Calculated properties

[DFT (r2SCAN)] Ti in the Σ = 5 (210) symmetric tilt boundary of fcc Ir, tilt axis [001], substituted for Ir, areal solute concentration 1.21 atoms/nm²: minimum Ti-Ir distance = 2.58 angstrom, Bader charge q_B of the Ti impurity = 1.62 e, expansion normal to the boundary relative to the clean boundary = 0.00 angstrom